hydroxylated α-Al2O3(0001), with 5.1 terminal OH and 5.1 bridging OH per nm², C atom (in C9H24HfN3; bonded to 3 H and C; one of 3 alike) of the adsorbed product of the step O-H* + Hf(NEtMe)4 → O-Hf(NEtMe)3* + HNEtMe, coverage 0.73 per nm² by r2SCAN ΔSCF on r2SCAN+rVV10 geometries (remark: its lab check passed, but had no case like this; the product may have lower forms) => binding energy E_b of the carbon 1s level with respect to the vacuum level of the surface without adsorbates (calibrated to one measured line) 289.69 eV
hydroxylated m-HfO2(-111) with 2.3 terminal and 2.3 bridging OH groups per nm², band of the Mo-O stretch of O bonded to Mo (one mode per cell) at the reacting site after the step O-H* + MoF6 → O-MoF5* + HF, supercell cross-section 1.3 nm² by rev-vdW-DF2 (remark: other bonds also changed, which the equation doesn't show; the product may have lower forms) => average interatomic distance in the bonds that stretch 1.687 Å
aluminum nitride, (Ti_Al + Ga_Al) complex, q = +1 by DFT-r2SCAN => net Bader charge of one aluminum atom located 4.1 Å from the centre of the defect 2.41 e, net Bader charge of one nitrogen atom located 4.4 Å from the centre of the defect -2.41 e, Al Bader charge averaged over 4 atoms located 4.5 Å from the center of the defect 2.42 e
(110)-oriented silicon with hydrogen surface termination outside the reaction site, band of the As-H stretch of AsH2 bonded to Ge (one mode per cell) at the reacting site after the step AsH3(g) → AsH2* + H* (at two bonded surface atoms (bare Ge and bare Ge)), supercell cross-section 1.3 nm² by DFT-PBEsol (remark: not checked against measurements; the product may have lower forms; rough, from few k-points) => absolute IR intensity A per cell (E ∥ surface, both directions summed) 26 km/mol
CH3CHCHC* → CH2CHCHC* + H* on Ir(100) by rev-vdW-DF2 => length of the breaking C-H bond in the transition state 1.49 Å, magnitude of the TS imaginary frequency with the slab atoms held fixed 846 cm⁻¹, net Bader charge on the adsorbate in the activated complex -0.38 e, ZPE correction to the forward barrier -0.17 eV
the reaction cyclo[CH2CH2CHCHCH]* → CpH* + H* on Al-terminated Ni2Al3(10-11) by r2SCAN+rVV10//rev-vdW-DF2 (remark: the same calculation in rev-vdW-DF2 missed its lab check) => activation energy from the adsorbed reactant 1.15 eV
antipolar orthorhombic ZrO2 (space group Pbca) in which lanthanum substitutes for 3.12% of the cations and hydrogen for 1.56% of the anions, fully relaxed Zr31LaO63H supercell, one special quasi-random structure by DFT (LDA) (remark: not checked against measurements) => shortest cell edge in the pseudocubic setting 5.004 Å, intermediate pseudo-cubic cell parameter 5.049 Å, length of the longest pseudocubic cell edge 5.219 Å
elementary step *CH3CH2OH → *CH3CH2O + *H on Ru(0001) in the presence of 1.9 adsorbed MeCp per nm², cell cross-section 1.59 nm^2 by r2SCAN+rVV10//rev-vdW-DF2 (remark: the same calculation in rev-vdW-DF2 missed its lab check on clean surfaces' barriers; any barrier to entering the layer is left out) => saddle-point energy with respect to the gaseous reactant -0.34 eV
HZO [Cmmm, #65], point defect Ar_i, optimal growth conditions for doping, Ar at 0 eV on a chemical-potential scale where the pure element is 0 by r2SCAN with HSE06 band edges (remark: a lower state may be missing; the guest may have taken a host atom's site; not checked against measurements) => charge-state +2 formation energy (E_F at the VB maximum) 2.87 eV
HCHO* → CH2* + O* on Mo(110) already carrying 10.7 × 10¹⁴ F adatoms/cm², cell cross-section 1.12 nm^2 by harmonic transition-state theory on optB88-vdW//rev-vdW-DF2 (remark: the same calculation in rev-vdW-DF2 missed its lab check on clean surfaces' barriers; the layer rearranges into a higher form than its reference, and a lower one may exist; the layer has a lower arrangement that the search missed) => log10 of the forward rate constant in s⁻¹ at 200 °C 9.1, log10 of the forward rate constant in s⁻¹ at 300 °C 9.9, log10 of the forward rate constant in s⁻¹ at 400 °C 10.4, log₁₀(k_−1/s⁻¹), reverse step, per site with θ = 1 for each reacting adsorbate, T = 300 °C -3.2
polar Pca2_1 Hf0.5Zr0.5O2(001) slab between the (110) faces of two molybdenum electrodes shorted together, 8 cation layers thick, ordered alloy under +2% biaxial strain, bcc Mo strained to match the film, abrupt interfaces, single domain, polarization relative to cubic fluorite by PBEsol with a finer k-mesh on r2SCAN+rVV10 geometries (remark: the same calculation in r2SCAN+rVV10 missed its lab check; includes any change in the interface's bonding) => n-type SBH difference between polarization states (away from minus toward the electrode) -0.16 eV
hexagonal La2O3 [P-3m1], Y on La's site next to Y on La's site, charge +1, spin 1/2, about Cs symmetry, nucleus: O with 1 O at 2.36 Å, 2 Y at 2.56 Å and 4 La at 2.64 to 3.08 Å, with the most spin by DFT-HSE06 => isotropic hyperfine interaction with the oxygen-17 nucleus -55.8 MHz, ¹⁷O dipolar hyperfine coupling T (A∥ = a_iso + 2T) -92.5 MHz, ¹⁷O quadrupolar coupling constant C_Q -10.8 MHz, asymmetry parameter η 0.19, local spin population from Voronoi analysis 0.619 electrons, s-projected spin magnetization within the atom's PAW sphere 0.011 electrons
monoclinic ZrO2 [P21/c], Sc on Zr's site next to Ta on Zr's site, charge -1, spin 1/2, about C1 symmetry, nucleus: Zr with 7 O at 2.06 to 2.26 Å, 3.47 Å from the atom with the most spin by DD-PBE0 on HSE06 geometries (remark: hardly checked against measurements for such a metal; the isotropic part is numerically unsure by about 3 MHz; the isotropic part lacks core polarization) => ⁹¹Zr Fermi contact term A_iso -5.30 MHz
complex between the products RhClI2 and HCl of the gas-phase RhCl2I + HI protolysis, triplet spin state by ωB97X-D3(BJ) => Rh-Cl internuclear distance for the bond broken in going from reactants to products 2.47 Å, rhodium-chlorine bond order from Mayer analysis for the bond that the reaction breaks 0.41, H-I internuclear distance for the bond broken in going from reactants to products 4.55 Å, hydrogen-iodine bond order from Mayer analysis for the bond that the reaction breaks 0.00, Rh–I distance (bond formed in the reaction) 2.51 Å, Rh–I Mayer BO (bond made in the reaction) 1.13
amorphous In-Zn-O with In:Zn = 1:3, Zn atom (bonded to 4 O; 3.87 Å from the defect) at interstitial H (charge +1; as a hydroxyl; nearest metals Zn at 2.4 Å, Zn at 2.5 Å, Zn at 2.7 Å, In at 2.8 Å and Zn at 3.0 Å) by DFT-r2SCAN (remark: such values missed their lab check; a learned potential made the glass; the sign means little, as η is near 1) => ⁶⁷Zn quadrupolar coupling constant C_Q -15.2 MHz, electric field gradient asymmetry parameter 0.98
amorphous In-Ga-Zn-O (In:Ga:Zn = 5:1:3), In atom (with a share of the trapped electrons; neighbours O at 2.09, 2.17, 2.28 and 2.35 Å; nearest metal In at 2.76 Å; 1.84 Å from the defect) at an O vacancy with one H 2.4 Å away (charge -1; as H on metal; the missing O was bonded to 2 In, 1 Ga and 1 Zn; the metals nearest to the vacant site are In at 1.5 Å, In at 1.8 Å, Zn at 2.6 Å, Ga at 2.9 Å and Zn at 3.7 Å) by LAK ΔSCF on r2SCAN geometries (remark: not checked against measurements; a learned potential made the glass; it may ionize in a larger cell; metals trap two of the electrons, and in HSE06 such forms are almost never as stable as charge +1; without the cell's charged background, about 0.2 eV higher per unit of positive charge) => ΔBE(In 3d) relative to the In mean in the defect-free film -0.51 eV
MgSiO3 glass, reaction Mg-O + NH3 → Mg-NH2 + H-O of one molecule with one Mg-O bond, at the bond giving the lowest saddle point located by r2SCAN on r2SCAN+rVV10 geometries (remark: barely checked against measurements; a learned potential made the glass; probably about 0.2 eV too low, to judge by coupled cluster on molecules; the search is unsure in glasses with a metal; the attacked bond doesn't fully break; includes the molecule's move from another atom, where it may react more easily) => activation energy E_a from the lowest-energy pre-reaction state at the bond 1.21 eV
bixbyite indium(III) oxide, (V_In + Ga_In) complex, first In site 6-coordinate by O, mean 2.19 Å, second In site 6-coordinate by O, mean 2.19 Å, spin-only moments 3 μB (charge +2) and 2 μB (charge +1) by DFT-r2SCAN (remark: the same atoms are lower as another defect; the host also self-traps holes; such energies were too low in their lab check) => E_abs for hole photoemission to the valence band from q = +2 (vertical) 0.42 eV
amorphous In-Ga-Zn oxide (In:Ga:Zn = 3:1:1), O atom (bonded to 3 In and 1 Ga; 3.69 Å from the defect) at interstitial H (charge +1; as a hydroxyl; nearest metals Zn at 2.2 Å, In at 2.4 Å, In at 2.6 Å, Ga at 2.6 Å and In at 2.9 Å) by DFT-r2SCAN (remark: such values missed their lab check; a learned potential made the glass) => ¹⁷O quadrupole coupling constant (C_Q) 3.19 MHz, electric field gradient asymmetry parameter 0.73
α-cristobalite SiO2(101) slab bearing 4.9 single silanols (≡Si-OH) per square nanometer of surface, band of the O-H stretch of OH bonded to Si (2 modes per cell) at the reacting site before the step O-SiMe3* + [AlMe2(OiPr)]2 → O-Al2Me3(OiPr)2* + SiMe4 (earlier: SiMe3(NMe2) binds at O-H and loses NMe2 as HNMe2), supercell cross-section 1.6 nm² by r2SCAN+rVV10 => average interatomic distance in the bonds that stretch 0.963 Å, bond-parallel Cartesian force constant k_∥ between the two bonded atoms 49.0 eV/Å²
Cl elimination from adsorbed SiH3Cl to adsorbed SiH3 on Si-terminated IrSi(011) (lattice axes b < a < c) carrying 5.1 F/nm², cell cross-section 1.57 nm^2 by r2SCAN+rVV10//rev-vdW-DF2 (remark: the same calculation in rev-vdW-DF2 missed its lab check on clean surfaces' barriers; it may split as it lands) => activation energy from the adsorbed reactant 1.66 eV
gaseous As(NH2)(OtBu)2, name: aminobis(tert-butoxy)arsine by ωB97X-D3(BJ) => d(As–N) 1.822 Å, min. As-O distance (centre to ligand) 1.780 Å, longest As(center)–O(ligand) distance 1.786 Å, bond angle ∠(N–As–O) 96 °, oxygen–arsenic–oxygen angle 95 °
amorphous Ga-Zn oxide (Ga:Zn = 1:2), O atom (bonded to 1 Ga and 2 Zn at 1.87 to 2.03 Å), defect-free, quenched sample 4 by HSE06 on r2SCAN geometries (remark: such values missed their lab check; a learned potential made the glass) => ¹⁷O quadrupole coupling constant (C_Q) 4.94 MHz
4H-silicon carbide, (O_i + Sc_Si) complex, 4H polytype, charge +1, spin 1, on the quasi-cubic site of Si, about C1 symmetry, nucleus: C with 1 O at 1.37 Å, 2 Si at 1.83 Å and 1 Sc at 2.48 Å, with the most spin by DFT-HSE06 (remark: the ground state is unsure) => isotropic ¹³C hyperfine coupling constant 38.1 MHz, ¹³C anisotropic hyperfine parameter b (A∥ = a + 2b) 30.3 MHz, local spin population from Voronoi analysis 0.617 electrons, s-projected spin magnetization within the atom's PAW sphere 0.022 electrons, p-orbital spin population in the atom's PAW sphere 0.326 electrons
Zr2Al2O7 glass, reaction Zr-O + NH3 → Zr-NH2 + H-O of one molecule with one Zr-O bond, product, typical 2.17 Å bond, attacked Zr [8 O], leaving O [1 Al, 2 Zr, 97° and 112° to the bond] by r2SCAN+rVV10 (remark: a learned potential made the glass; other bonds change too; the attacked bond doesn't fully break) => d(Zr–O) between the attacked and leaving atoms 2.30 Å, Zr–N_mol distance at the attacked Zr 2.24 Å, distance d(N–H) between the molecule's N and the H being transferred 3.27 Å, distance between the leaving-group oxygen and the transferring hydrogen 0.99 Å
ruthenium monosilicide [Pm-3m, #221], point defect He_i, energetically preferred site, He with 1 Si and 1 Ru neighbors by DFT-r2SCAN => He LVM energy (lowest of 3 modes, fixed host) 65 meV, He LVM energy (middle of 3 modes, fixed host) 65 meV, highest He vibrational frequency ħω in the rigid-lattice approximation 129 meV
amorphous In-Zn-O with In:Zn = 2:1, In atom (bonded to 6 O; 2.61 Å from the defect) at an O vacancy holding two H (charge +2; as one H on metal and a hydroxyl; the missing O was bonded to 4 In; nearest metals In at 1.9 Å, In at 2.0 Å, In at 2.4 Å, In at 2.6 Å and In at 3.3 Å) by DFT-r2SCAN (remark: such values missed their lab check, which had only other elements; a learned potential made the glass; includes a lasting rearrangement of the glass; the sign means little, as η is near 1) => ¹¹⁵In NQCC (C_Q) 185 MHz, electric field gradient asymmetry parameter 0.94
interstitial hydrogen in amorphous indium gallium zinc oxide (In:Ga:Zn = 3:2:1), 174-atom cell, configuration 5 by HISS + transition-state theory with r2SCAN prefactors (remark: a learned potential made the glass; the activation energy is too high, to judge by measurements) => common logarithm of the defect's diffusion coefficient in cm² s⁻¹, charge state +1, 100 °C -15.4, common logarithm of the defect's diffusion coefficient in cm² s⁻¹, charge state +1, 200 °C -12.5
product complex of the gas-phase ligand exchange Ta((CH3)3CN)(N(CH3)2)3 + SiH(CH3)3 → TaH((CH3)3CN)(N(CH3)2)2 + Si(CH3)3(N(CH3)2), spin singlet by ωB97X-D3(BJ) => Si–N distance (bond formed in the reaction) 1.81 Å, Si–N Mayer BO (bond made in the reaction) 0.83
gallium antimonide [F-43m, #216], O substituting for Sb at the Sb core of a 30° Shockley partial, Burgers vector 1/6⟨112⟩, line along ⟨110⟩, glide plane (111), core structure: glide set, with its core atoms paired along the line, one defect per 17.3 Å of line by DFT-r2SCAN (remark: this method missed its lab check in Si; includes the potential of a charged line, which depends on the cell) => segregation energy to the dislocation for charge state -1, sign chosen so that positive means attraction 1.44 eV
interstitial H at the RuAl(110)/O-terminated α-quartz SiO2(0001) interface, 1.26 nm² of interface per solute atom, surface cell ratio 10:6, relative rotation 0°, residual SiO2 strain 1.1% / -1% by DFT-r2SCAN (remark: not checked against measurements; an idealized interface, with no sites tried inside the SiO2; the partner has distorted; may not be fully relaxed; the host has moments that may be an artifact; the interface was relaxed in a higher electronic state) => most negative segregation energy from an interstitial site in bulk RuAl (negative if segregation is favoured) -1.17 eV
acetylacetonate adsorbates on rhodium (100), 1.82 nm² cell, acac: acetylacetonate by optB88-vdW//rev-vdW-DF2 (remark: not checked against measurements) => integral formation energy per adsorbate at 0.6 nm⁻² coverage, vs. CH4(g), H2O(g) and H2(g) 3.60 eV, integral formation energy per adsorbate at 1.1 nm⁻² coverage, vs. CH4(g), H2O(g) and H2(g) 3.50 eV, integral formation energy per adsorbate at 1.7 nm⁻² coverage, vs. CH4(g), H2O(g) and H2(g) 3.50 eV, integral formation energy per adsorbate at 2.2 nm⁻² coverage, vs. CH4(g), H2O(g) and H2(g) 3.57 eV, integral formation energy per adsorbate at 2.8 nm⁻² coverage, vs. CH4(g), H2O(g) and H2(g) 3.89 eV, integral formation energy per adsorbate at 3.3 nm⁻² coverage, vs. CH4(g), H2O(g) and H2(g) 4.06 eV